Na₂ClI (R3̄m) | DFT-LDA (remark: without LO-TO splitting) | highest-frequency Γ mode without LO–TO splitting 203 cm^-1
wurtzite GaAs (P6₃mc), -2% isotropic strain within the (101̄0) plane | Tersoff (force field) | E(ε) − E(0) 7.995 meV/atom | direction-averaged in-plane stress σ_ip (positive for tension) -2.876 GPa
AlYN₂ (P4̄m2) | WC | hole effective mass (harmonic mean over directions) 1.145 m0
NbZrPb₂O₆ (P4/mmm) | DFT (PBEsol) | DOS near E_F (about ±0.2 eV) 0.358 states/eV per atom
NbSiC₂ (P3m1) | PET-OMat-S (machine-learned potential) (remark: without LO-TO splitting) | highest-frequency Γ mode without LO–TO splitting 769 cm^-1
NbKO₃ (Amm2), [001], [010] shear strain component = +1.5% | DFT (PBE) | average nearest-neighbour interatomic distance 2.075 angstrom | minimum distance from K to its nearest neighbors 2.762 angstrom | distance from potassium to the furthest atom in its first coordination sphere 3.061 angstrom
Mo₂SeTe₃ (P3m1), -0.75% isotropic strain within the (0001) plane | rev-vdW-DF2 | relative change in the (0001) interplanar spacing 0.368 %
ZnSiO₃ (Imm2), uniaxially strained by +2.4% along [100] | DFT (PBE) | theoretical lowest direct band-gap energy E_dir 2.772 eV
ZrTaN₂ (P3m1) | DFT (PBE) | cell volume per atom 14.3 A^3/atom
SiGe3C4 (P-43m), +2% uniaxial strain along [001], other dimensions held | DFT (PBEsol) | min. optical phonon freq. at Γ (imag. as negative) 208.8 cm^-1 | mean clamped-ion dielectric constant 7.901 | direction-averaged n(0) 2.811
MgMnO2 (C2/m) | r2SCAN meta-GGA | total magnetic moment per atom 0.00 μ_B/atom
Mg₄CBr₄ (I4/mmm), under an applied pressure of 1.5 GPa | GLLB-SC | theoretical lowest direct band-gap energy E_dir 2.838 eV